amorphous InGaZnO4 (cooled at 3 K/ps), In atom (bonded to 5 O at 2.05 to 2.22 Å), defect-free, quenched sample 5; HSE06 on r2SCAN geometries (remark: such values missed their lab check, which had only other elements; a learned potential made the glass); C_Q(¹¹⁵In) 430 MHz